Calculated properties

Crystal & Case & Functional & Remark & Result \\
\hline
Si–N bond scission by aqueous HF/H$_3$PO$_4$ in the SiN_x model cluster Si(NH$_2$)F$_2$-NHSiH$_3$ & 3 more waters included explicitly, 1 mol dm⁻³ etchant with its components already associated, proceeds associatively & ωB97M-V/C-PCM//B3LYP-D4 & this method missed its lab check; the change with temperature is unreliable; probably overstates the barrier, as another protonated group would leave first; ωB97M-V's Si-N barriers are far below those from measured etch rates & base-10 logarithm of the per-bond Eyring rate in s⁻¹ at 80 °C and a pre-associated etchant concentration of 1 mol L⁻¹ -0.2; base-10 logarithm of the per-bond Eyring rate in s⁻¹ at 160 °C and a pre-associated etchant concentration of 1 mol L⁻¹ 2.4 \\
aqueous cleavage of the Hf-O bond of Hf(OH)$_3$-OY(OH)$_2$(H$_2$O) (a cluster model of doped or mixed HfO$_2$) by HCl & with 3 extra waters treated explicitly, 1 mol L⁻¹ preassembled etchant, metal first coordinates the incoming group & r2SCAN-D4/SMD//B3LYP-D4 & this method missed its lab check; the change with temperature is unreliable; the metal has fewer neighbors than in many solids, so may react far more easily than its film; the metal may hold too few waters; ωB97M-V's barriers on metals are below measured ones; forms with a further bridge, which can be much lower, were left out & base-10 logarithm of the per-bond Eyring rate in s⁻¹ at 80 °C and a pre-associated etchant concentration of 1 mol L⁻¹ 4.4 \\